Q: What does r2SCAN+rVV10 give for pyrrole adsorbed on fluorinated α-Al2O3(0001), with 15.3 bridging F per nm² (non-dissociative adsorption, θ = 0.73 nm⁻²)?
A: The shortest adsorbate-surface C(ads)···Al(surf) contact (non-bonded) is 3.69 angstrom.